DFT results

Calculations on the etch step *HfF4 + HF(g) → *HfF4-F + H (on 1 O) (HF splitting its H-F bond) on a-HfO$_2$ with 6.7 F/nm² (1.19 nm² cell, Hf site starting with 1.96, 2.03 and 2.03 Å bonds to O and 2.16, 2.18, 2.25 and 2.43 Å bonds to F) with r2SCAN+rVV10 (remark: not checked against measurements; one patch of a glass that a learned potential made; one site of one small amorphous model; the surface is metastable, as it has a lower form) yield an adsorption energy before reaction (negative if bound) of -1.16 eV.
With r2SCAN+rVV10, we obtain for wurtzite Al$_{0.75}$Sc$_{0.25}$N doped with Si (6.25% of cation sites), charge-compensated by cation vacancies (2.08% of cation sites) (film orientation (0001), -2% biaxial strain, Al$_{32}$Sc$_{12}$Si$_3$N$_{48}$ simulation cell, one quasi-random structure) an ECN of Al of 3.9, a mean bond length of aluminum atoms of 1.882 Å, an ECN of Sc of 4.0, a mean bond length of scandium atoms of 2.058 Å, an ECN of Si of 3.9 and a mean bond length of silicon atoms of 1.761 Å.
With DD-PBE0 on HSE06 geometries, we obtain for substitutional In in diamond cubic silicon [Fd$\bar{3}$m] (charge 0, spin 1/2, about Cs symmetry, nucleus: In with 4 Si at 2.52 to 2.60 Å, part of the defect, 2.6 Å from the atom with the most spin) (remark: the cell is far too small for this state; the isotropic part lacks core polarization) an A$_{iso}$(¹¹⁵In) of -62.0 MHz and an anisotropic ¹¹⁵In hyperfine interaction constant b (A∥ = a + 2b) of 38.1 MHz.
Calculations on an O atom (bonded to 2 In and 1 Ga; 2.71 Å from the defect) at interstitial H (charge -1; as H on metal; nearest metals In at 1.8 Å, In at 2.0 Å, Ga at 2.8 Å, In at 3.0 Å and In at 3.6 Å) in a-In-Ga-O (cation ratio In:Ga = 1:2) with LAK on r2SCAN geometries (remark: such values missed their lab check; a learned potential made the glass; usually not the lowest form at this charge; includes a lasting rearrangement of the glass) yield an oxygen-17 quadrupolar coupling C_Q of 3.88 MHz.
Calculations on gas-phase SiH$_2$Cl$_2$ activation by RhCl(CO) through oxidative addition to yield Rh(SiH$_2$Cl)Cl$_2$(CO) with PBE0-D3(BJ)//ωB97X-D3(BJ) (remark: the same calculation in ωB97M-V missed its lab check on transition metals' reaction enthalpies) yield a heat of reaction ΔH at 298 K of -82.5 kJ mol⁻¹.
Calculations on Al(CH$_3$)$_2$ClI* → Al(CH$_3$)ClI* + CH$_3$* on Al-terminated Al$_3$Ta(110) with r2SCAN+rVV10//rev-vdW-DF2 (remark: this method puts whole depositions too far uphill) yield a Δ$_r$E for separately adsorbed species of -0.46 eV.
Calculations on the gas-phase dissociative electron attachment e⁻ + FeH(CO)3 → FeH(CO)2⁻ + CO with PBE0-D3(BJ)//ωB97X-D3(BJ) (remark: not checked against measurements; the double hybrid and the other functionals disagree) yield a thermochemical threshold E$_{th}$(0 K) of -0.08 eV.
With HSE06 on r2SCAN geometries, we obtain for an O atom (neighbours Ga at 1.88 Å (which has 4 O), In at 2.11 Å (6 O), In at 2.12 Å (6 O); 2.48 Å from the defect) at an O vacancy (charge +1; the missing O was bonded to 1 In, 2 Ga and 1 Zn; nearest metals Ga at 1.8 Å, Ga at 1.9 Å, In at 2.2 Å, Zn at 2.2 Å and In at 3.7 Å) in amorphous InGaZnO_x (In/Ga/Zn molar ratio 2/1/1) (remark: a learned potential made the glass; this form is never the stable one in HSE06) a s-orbital spin population in the atom's PAW sphere of 0.008 electrons and a p-orbital spin population in the atom's PAW sphere of 0.058 electrons.